{"compound": "Ca5As2OS", "space_group": "Cmc21", "method": "r2SCAN meta-GGA", "ΔE(VB1–VB2) [eV]": 0.04}
{"compound": "AuLi4NaO4", "space_group": "C2/m", "method": "r2SCAN meta-GGA", "ΔE(VB1–VB2) [eV]": 0.32}
{"compound": "C12H17N4O6P", "space_group": "Pmn21", "method": "r2SCAN+rVV10", "ΔE(VB1–VB2) [eV]": 0.00}
{"compound": "C12H11ClN4O2Pd", "space_group": "C2/m", "method": "r2SCAN+rVV10", "ΔE(VB1–VB2) [eV]": 0.56}
{"compound": "Cu2Ra2O3", "space_group": "C2/m", "method": "r2SCAN meta-GGA", "ΔE(VB1–VB2) [eV]": 0.00}
{"compound": "K2SiP2", "space_group": "Ibam", "method": "r2SCAN+rVV10", "ΔE(VB1–VB2) [eV]": 0.86}
{"compound": "Y4SrBaO8", "space_group": "Pmc21", "method": "r2SCAN meta-GGA", "ΔE(VB1–VB2) [eV]": 0.00}
{"compound": "Ba3InSb3", "space_group": "Cmce", "method": "r2SCAN+rVV10", "ΔE(VB1–VB2) [eV]": 0.00}
{"compound": "CsLaPo2", "space_group": "R-3m", "method": "r2SCAN+rVV10", "ΔE(VB1–VB2) [eV]": 0.00}
{"compound": "YPbTlBr6", "space_group": "P-31c", "method": "r2SCAN+rVV10", "ΔE(VB1–VB2) [eV]": 0.15}
{"compound": "BaMg2P2", "space_group": "P-3m1", "method": "r2SCAN+rVV10", "ΔE(VB1–VB2) [eV]": 0.00}
{"compound": "C8H8HoNO9", "space_group": "P-1", "method": "r2SCAN+rVV10", "ΔE(VB1–VB2) [eV]": 0.11}